First-principles data

| Compound | Symmetry | Case | Functional | Remark | Result |
|---|---|---|---|---|---|
| Y$_{2}$Fe$_{2}$Si$_{2}$C (20$\bar{1}$) | C2/m, No. 12 | Si-terminated, with Fe beneath | r²SCAN | - | moment within spheres of topmost atoms (Fe) 1.62 μB |
| BaPr$_{2}$ZnO$_{5}$ (112) | I4/mcm, No. 140 | terminated by a half-occupied layer of Zn$_{2}$O$_{2}$, with O beneath | r²SCAN | 4f levels left out | tensile surface stress averaged over directions 0.6 N/m |
| Ca$_{2}$Rh$_{4}$ZnGa$_{3}$ (101) | P$\bar{4}$m2, No. 115 | terminated by 1.5 Ca (out of 2 Ca), with RhGa beneath and, on the other side, terminated by 0.5 Ca (out of 2 Ca), with RhZn beneath | r²SCAN | - | mean surface energy 1.41 J/m²; mean tensile surface stress averaged over directions 1.0 N/m |
| PtAu(SO$_{4}$)$_{2}$ (10$\bar{1}$) | C2/m, No. 12 | O-terminated, with 3 O beneath | r²SCAN | - | computed gap at face 0.33 eV |
| FeB$_{2}$ (100) | Pnma, No. 62 | terminated by 2 B, with Fe beneath, from the bulk band edges | r²SCAN | - | ionization energy 5.4 eV |
| CrN (011) | Immm, No. 71 | terminated by a half-occupied layer of N, with Cr beneath | r²SCAN | - | filled surface states above valence top 0.12 eV; tensile surface stress averaged over directions 0.7 N/m |
| Na$_{2}$Cu(SO$_{4}$)$_{2}$·2H$_{2}$O (100) | P2$_{1}$/c, No. 14 | terminated by a half-occupied layer of CuO$_{2}$, with H beneath | r²SCAN | - | outer atoms move out from slab middle (O) -0.15 Å; outer atoms move out from slab middle (Cu) -0.46 Å |
| Sr$_{5}$Ge$_{2}$N$_{6}$ | C2/c, No. 15 | hydrogen in an interstitial position, in equilibrium with the phases into which the crystal would decompose | r2SCAN with HSE06 band edges | - | formation energy with Fermi level in mid gap 0.43 eV |
| K$_{4}$BeP$_{2}$ | R$\bar{3}$m, No. 166 | copper substituting for beryllium | r2SCAN+rVV10 with HSE06 band edges | further charges may be stable | unpaired electrons (charge 0) 1; unpaired electrons (charge -1) 0.00 |
| La3ZnAlS7 | P63 | Si-on-Al substitution | DD-RSH-CAM | further charges may be stable | transition level above valence band (+1/-1) 3.08 eV; transition level below conduction band (+1/-1) 0.61 eV |
| murchisite (Cr$_{5}$S$_{6}$) | P$\bar{3}$1c, No. 163 | (2$\bar{1}$$\bar{1}$4) surface plane, terminated by 3 S, with 5 Cr beneath | r²SCAN | - | outer atoms move out from slab middle (S) -0.05 Å |
| tetragonal Fe2B | I4/mcm | dilute Hf solute on Fe's site | r²SCAN | with a chemical potential of -0.19 eV for the replaced atom | heat of solution from its element 0.80 eV |